Relaxed structures from a DFT study of the aqueous oxidation of the Si-Ge bond of Si(OH)F2-GeH3 (a cluster model of SiGe) by peracetic acid; 3 further explicit waters, multistep oxidation

They can include metastable forms and fragments. Learned potentials proposed many of the starting structures.

The reactants' complex (2 C, 2 F, 1 Ge, 14 H, 7 O and 1 Si atoms, singlet), relaxed in B3LYP-D4 in a continuum of water:
27
pbc="F F F"
O -1.483 -0.151 -1.403
Si -0.098 -0.073 -2.235
F -0.512 0.326 -3.745
F 0.732 1.228 -1.754
Ge 1.253 -2.028 -2.179
O -0.35 0.136 2.343
O 0.762 0.599 1.566
C 1.773 -0.296 1.546
C 2.924 0.235 0.745
O 1.72 -1.37 2.107
O -1.615 -1.692 0.676
O -2.739 2.158 -0.482
O -1.981 2.115 2.113
H -1.552 -0.779 -0.606
H 2.658 -1.699 -2.708
H 1.334 -2.527 -0.73
H 0.593 -3.097 -3.066
H -2.279 2.174 1.165
H 2.759 1.266 0.415
H 3.831 0.175 1.365
H 3.064 -0.418 -0.13
H -1.154 -1.139 1.348
H -0.974 0.945 2.253
H -1.565 2.97 2.309
H -2.358 1.335 -0.862
H -1.046 -2.468 0.554
H -3.697 2.075 -0.603

The products' complex (2 C, 2 F, 1 Ge, 14 H, 7 O and 1 Si atoms, singlet), relaxed in B3LYP-D4 in a continuum of water:
27
pbc="F F F"
O 1.474 -0.881 2.047
Si 0.449 -1.792 1.222
F 0.39 -3.203 1.979
F 1.025 -2.152 -0.233
Ge -2.476 -1.458 -0.037
O -1.025 -1.189 1.075
O 1.877 0.71 -1.599
C 0.73 0.49 -1.996
C 0.429 -0.345 -3.206
O -0.343 0.967 -1.402
O -0.023 2.473 0.684
O -1.513 1.147 2.571
O 2.463 1.295 0.968
H 1.873 -0.042 1.663
H -1.904 -1.996 -1.35
H -3.351 -2.47 0.711
H -3.103 -0.068 -0.144
H 2.353 1.137 -0.005
H 1.35 -0.774 -3.619
H -0.275 -1.145 -2.932
H -0.065 0.281 -3.965
H 0.891 2.281 0.978
H -1.414 0.276 2.132
H -0.599 2.074 1.383
H -2.464 1.334 2.542
H -0.147 1.55 -0.583
H 3.398 1.503 1.117

An intermediate (2 C, 2 F, 1 Ge, 14 H, 7 O and 1 Si atoms, singlet), relaxed in B3LYP-D4 in a continuum of water:
27
pbc="F F F"
O 0.065 1.812 -1.132
Si 0.211 0.616 -2.317
F 1.772 0.444 -2.81
F -0.088 1.725 -3.582
Ge -1.605 -0.751 -3.118
O 0.375 -0.664 -1.086
O 1.503 -0.471 -0.172
C 1.389 -1.203 0.937
C 2.614 -1.073 1.796
O 0.426 -1.905 1.2
O -2.143 -0.99 0.844
O 0.381 1.434 3.017
O -1.266 1.401 1.028
H -0.065 2.711 -1.472
H -1.223 -1.392 -4.474
H -2.065 -1.897 -2.19
H -2.842 0.139 -3.385
H -0.625 1.401 1.822
H 3.217 -1.986 1.663
H 3.219 -0.2 1.522
H 2.305 -1.016 2.849
H -1.667 0.452 0.945
H -1.267 -1.443 0.851
H 0.014 1.898 3.787
H 0.592 0.542 3.337
H -2.505 -1.159 -0.041
H -0.721 1.576 0.183

A reactant or product on its own (2 F, 1 Ge, 4 H, 2 O and 1 Si atoms, singlet), relaxed in B3LYP-D4 in a continuum of water:
10
pbc="F F F"
O -0.098 1.671 0.957
Si -0.799 0.216 1.023
F -2.379 0.358 0.786
F -0.707 -0.377 2.51
O -0.159 -0.798 -0.007
Ge 0.958 -0.852 -1.465
H -0.398 2.4 1.524
H 0.775 -2.277 -1.991
H 0.447 0.231 -2.422
H 2.36 -0.571 -0.916
